Computed values

According to rigid-ion Morse (force field), monoclinic SnGeSi2O8 (space group No. 6) ((010) in-plane biaxial strain of +2%) has an energy relative to the unstrained cell of 10.01 meV/atom and a mean in-plane stress, positive in tension of 8.028 GPa.

At the DFT (LDA) level, Zn3PSb (space group Pmm2) (+1.2% biaxial strain in the (001) plane) (remark: doubtful) shows an energy relative to the unstrained cell of 1.730 meV/atom.

According to GFN1-xTB (tight binding), monoclinic Ge2Si3 (space group No. 12) ((001) in-plane biaxial strain of -1%) has an energy relative to the unstrained cell of 2.056 meV/atom and a mean in-plane stress, positive in tension of -1.447 GPa.

According to GFN1-xTB (tight binding), monoclinic Ni8GeSi7 (space group No. 8) (+1.6% biaxial strain parallel to (001), zero out-of-plane strain) (remark: doubtful: it relaxed to a cell whose proportions differ from the given one's by over 8%) has an energy relative to the unstrained cell of 4.185 meV/atom and a mean in-plane stress, positive in tension of 2.457 GPa.

According to PET-MAD-S 1.6 (machine-learned potential), Ti2NbN3 (space group I4/mmm) (+1.2% biaxial strain in the (001) plane) has an energy relative to the unstrained cell of 5.414 meV/atom and a mean in-plane stress, positive in tension of 7.010 GPa.

At the MACE-MPA-0 (machine-learned potential) level, alpha-WB (+1.6% biaxial strain parallel to (001), zero out-of-plane strain) shows an energy relative to the unstrained cell of 15.53 meV/atom and a mean in-plane stress, positive in tension of 14.17 GPa.

According to r2SCAN+D3(BJ), BiSbSeTe2 (space group Cm) (+4.5% biaxial strain in the (001) plane, other dimensions held) has an energy relative to the unstrained cell of 23.21 meV/atom and a mean in-plane stress, positive in tension of 2.243 GPa.

According to r2SCAN+D3(BJ), monoclinic Hf2TiS3Se3 (space group No. 8) (+1.5% biaxial strain parallel to (001), zero out-of-plane strain) has an energy relative to the unstrained cell of 4.831 meV/atom and a mean in-plane stress, positive in tension of 2.372 GPa.

At the GFN1-xTB (tight binding) level, a free-standing 2D crystal of W2Se3S (in-plane strain: +2%, biaxial) shows an energy relative to the unstrained cell of 9.388 meV/atom and a mean in-plane stress, positive in tension of 2.350 N/m.

According to PET-MAD-S 1.6 (machine-learned potential), half-Heusler HfNiSn (space group No. 216) (-4.5% [111] uniaxial strain, lateral dimensions fixed) has an energy relative to the unstrained cell of 29.05 meV/atom and a uniaxial stress, positive in tension of -11.76 GPa.

At the DFT (PBE) level, tetragonal Al2AsP (space group No. 115) ([001] axis strained uniaxially by +1.5%) shows an energy relative to the unstrained cell of 1.210 meV/atom and a uniaxial stress, positive in tension of 1.186 GPa.

At the CHGNet 0.3.0 (machine-learned potential) level, trigonal La3FeAl2O9 (space group No. 164) (+5.4% [1-100]/[11-20] shear strain) shows an energy relative to the unstrained cell of 6.732 meV/atom and a shear stress of 4.537 GPa.